Calculated properties

According to r²SCAN, the (11-20) face of RbHS (#160) (film thickness 7.7 Å) has a surface energy of 0.2 J/m².
According to r²SCAN+D3(BJ), the (100) face of Mg3ZnO4 (#44) (film thickness 3.5 Å) has a calculated smallest direct gap of 2.810 eV.
According to HSE, the (110) face of K2CuO2 (#139) (film thickness 10.9 Å) has an electron affinity of 2.9 eV.
At the r²SCAN level, the (110) face of Ni5Cu (#123) (film thickness 5.2 Å) shows a work function of 4.9 eV.
At the HSE level, a neutral platinum-site vacancy (V_Pt) in WMoPt2 (#123) (32-atom supercell) (remark: doubtful: the average over energy may be far from the value at the Fermi level itself, and can even change the other way) shows a density of states within about 0.4 eV of the Fermi level of 0.514 states/eV per atom.
According to HSE, the (110) face of MnCo4 (#87) (film thickness 11.6 Å) has a work function of 4.3 eV.
At the HSE level, a neutral Cu-on-P antisite in Cu7P (Fm-3m) (32-atom cell, P-rich) (remark: doubtful: it includes the strain energy of another functional's geometry) shows a formation energy of -0.5 eV.
According to HSE, CaPb15Se16 (#229) has a calculated widest gap near the Fermi level of 0.837 eV and a calculated gap between filled and empty levels of 0.837 eV.